First-principles data

clean W(110), bis(diethylamino)silane adsorbed, 1.13 nm² supercell by transition-state theory on r2SCAN+rVV10 (remark: crowded by its periodic images) → Arrhenius E_des for intact molecular desorption at 250 °C 4.04 eV, log10 of the desorption prefactor of the molecularly adsorbed species in s⁻¹ at 250 °C 20.8, log10 of the first-order rate constant for molecular desorption in s⁻¹ at 150 °C -27.4, log10 of the first-order rate constant for molecular desorption in s⁻¹ at 250 °C -18.1, log10 of the first-order rate constant for molecular desorption in s⁻¹ at 350 °C -11.9, log10 of the first-order rate constant for molecular desorption in s⁻¹ at 450 °C -7.4
a-SiO₂ in the dried state (surface concentration of free OH: 1.4/nm²) with Si sites that are strained and exposed, SiCl4 adsorbed, 1.45 nm² supercell by transition-state theory on r2SCAN+rVV10 (remark: not checked against measurements; one patch of a glass that a learned potential made; the slab has a lower form) → Arrhenius E_des for intact molecular desorption at 250 °C 0.45 eV, log10 of the desorption prefactor of the molecularly adsorbed species in s⁻¹ at 250 °C 15.9, log10 of the first-order rate constant for molecular desorption in s⁻¹ at 150 °C 10.5, log10 of the first-order rate constant for molecular desorption in s⁻¹ at 250 °C 11.6, log10 of the first-order rate constant for molecular desorption in s⁻¹ at 350 °C 12.2, log10 of the first-order rate constant for molecular desorption in s⁻¹ at 450 °C 12.7
clean Ru(0001), isopropoxodimethylaluminium adsorbed on a full inhibitor layer of acetic acid (bound by AcOH → C2H3O2* + ½ H2; 7.6 per nm²), less one molecule per cell,, 1.57 nm² supercell by transition-state theory on r2SCAN+rVV10 (remark: not checked against measurements; the inhibitors move aside, over an unknown barrier; with estimated vibrations) → Arrhenius E_des for intact molecular desorption at 250 °C 1.16 eV, log10 of the desorption prefactor of the molecularly adsorbed species in s⁻¹ at 250 °C 19.6, log10 of the first-order rate constant for molecular desorption in s⁻¹ at 150 °C 5.7, log10 of the first-order rate constant for molecular desorption in s⁻¹ at 250 °C 8.4, log10 of the first-order rate constant for molecular desorption in s⁻¹ at 350 °C 10.2
non-crystalline Si₃N₄ with 4.3 surface NH₂ and 4.3 surface NH per square nanometer, HfCl4 adsorbed on a full inhibitor layer of benzotriazole (bound by benzotriazole + NH2* → C6H4N3* + NH3; 3.4 per nm²), 1.16 nm² supercell by transition-state theory on optB88-vdW//r2SCAN+rVV10 (remark: not checked against measurements; one patch of a glass that a learned potential made; the slab has a lower form; with estimated vibrations) → Arrhenius E_des for intact molecular desorption at 250 °C 0.65 eV, log10 of the first-order rate constant for molecular desorption in s⁻¹ at 150 °C 8.8, log10 of the first-order rate constant for molecular desorption in s⁻¹ at 250 °C 10.3, log10 of the first-order rate constant for molecular desorption in s⁻¹ at 350 °C 11.2
amorphous HfO2 with 6.7 OH per nm², PH3 adsorbed, 1.19 nm² cell by transition-state theory on optB88-vdW//r2SCAN+rVV10 (remark: not checked against measurements; one patch of a glass that a learned potential made) → Arrhenius E_des for intact molecular desorption at 250 °C 0.48 eV, log10 of the first-order rate constant for molecular desorption in s⁻¹ at 150 °C 9.1, log10 of the first-order rate constant for molecular desorption in s⁻¹ at 250 °C 10.2, log10 of the first-order rate constant for molecular desorption in s⁻¹ at 350 °C 11.0, log10 of the first-order rate constant for molecular desorption in s⁻¹ at 450 °C 11.5
wurtzite-structure (B4) CoO(0001) with 5.7 bridging OH per nm², standing in for the native oxide of cobalt, MoOF4 adsorbed, 1.40 nm² supercell by transition-state theory on optB88-vdW//r2SCAN+rVV10 (remark: not checked against measurements; includes a rearrangement of the surface; this method nearly closes the oxide's gap) → Arrhenius E_des for intact molecular desorption at 250 °C 2.64 eV, log10 of the first-order rate constant for molecular desorption in s⁻¹ at 150 °C -13.8, log10 of the first-order rate constant for molecular desorption in s⁻¹ at 250 °C -7.8, log10 of the first-order rate constant for molecular desorption in s⁻¹ at 350 °C -3.8, log10 of the first-order rate constant for molecular desorption in s⁻¹ at 450 °C -0.8
amorphous Ta₂O₅ surface bearing 4.7 OH groups per nm², bis(ethylcyclopentadienyl)ruthenium adsorbed on a full inhibitor layer of butylphosphonic acid (bound by BuPO3H2 + OH* → PC4H10O3* + H2O; 4.7 per nm²), 1.27 nm² supercell by transition-state theory on optB88-vdW//r2SCAN+rVV10 (remark: not checked against measurements; one patch of a glass that a learned potential made; the slab has a lower form; with estimated vibrations) → Arrhenius E_des for intact molecular desorption at 250 °C 0.83 eV, log10 of the first-order rate constant for molecular desorption in s⁻¹ at 150 °C 8.3, log10 of the first-order rate constant for molecular desorption in s⁻¹ at 250 °C 10.2, log10 of the first-order rate constant for molecular desorption in s⁻¹ at 350 °C 11.5
clean Co(0001), MoO2Cl2 adsorbed on a full inhibitor layer of acetic acid (bound by AcOH → C2H3O2* + ½ H2; 6.8 per nm²), 1.47 nm² supercell by transition-state theory on r2SCAN+rVV10 (remark: not checked against measurements; the adsorbed precursor is ionized, so this holds only at about one per cell; with estimated vibrations) → Arrhenius E_des for intact molecular desorption at 400 °C 0.63 eV, log10 of the desorption prefactor of the molecularly adsorbed species in s⁻¹ at 400 °C 16.4, log10 of the first-order rate constant for molecular desorption in s⁻¹ at 250 °C 10.3, log10 of the first-order rate constant for molecular desorption in s⁻¹ at 400 °C 11.7, log10 of the first-order rate constant for molecular desorption in s⁻¹ at 550 °C 12.5
amorphous Al₂O₃ surface bearing 7.2 OH groups per nm², (benzene)(1,3-cyclohexadiene)ruthenium adsorbed, 1.11 nm² supercell by transition-state theory on r2SCAN+rVV10 (remark: not checked against measurements; includes a surface proton's move; one patch of a glass that a learned potential made; the slab has a lower form) → Arrhenius E_des for intact molecular desorption at 250 °C 0.86 eV, log10 of the desorption prefactor of the molecularly adsorbed species in s⁻¹ at 250 °C 17.5, log10 of the first-order rate constant for molecular desorption in s⁻¹ at 150 °C 7.3, log10 of the first-order rate constant for molecular desorption in s⁻¹ at 250 °C 9.3, log10 of the first-order rate constant for molecular desorption in s⁻¹ at 350 °C 10.6, log10 of the first-order rate constant for molecular desorption in s⁻¹ at 450 °C 11.5
pristine TiN(100), tetrakis(dimethylamido)hafnium adsorbed on a full inhibitor layer of trimethoxy(propyl)silane (bound by Si(nPr)(OMe)3 → SiC5H13O2* + CH3O*; 1.7 per nm²), less one molecule per cell,, 1.78 nm² supercell by transition-state theory on r2SCAN+rVV10 (remark: not checked against measurements; its electronic state is in doubt; with estimated vibrations) → Arrhenius E_des for intact molecular desorption at 250 °C 0.99 eV, log10 of the desorption prefactor of the molecularly adsorbed species in s⁻¹ at 250 °C 19.1, log10 of the first-order rate constant for molecular desorption in s⁻¹ at 150 °C 7.3, log10 of the first-order rate constant for molecular desorption in s⁻¹ at 250 °C 9.5, log10 of the first-order rate constant for molecular desorption in s⁻¹ at 350 °C 11.1
bare Mo(110), Mo(C6H6)2 adsorbed on a full inhibitor layer of acetylacetone (enol) (bound by Hacac → C5H7O2* + ½ H2; 3.3 per nm²), less one molecule per cell,, 1.54 nm² cell by transition-state theory on r2SCAN+rVV10 (remark: not checked against measurements; a structure isn't fully relaxed; with estimated vibrations) → Arrhenius E_des for intact molecular desorption at 250 °C 0.70 eV, log10 of the desorption prefactor of the molecularly adsorbed species in s⁻¹ at 250 °C 16.4, log10 of the first-order rate constant for molecular desorption in s⁻¹ at 150 °C 8.1, log10 of the first-order rate constant for molecular desorption in s⁻¹ at 250 °C 9.7, log10 of the first-order rate constant for molecular desorption in s⁻¹ at 350 °C 10.8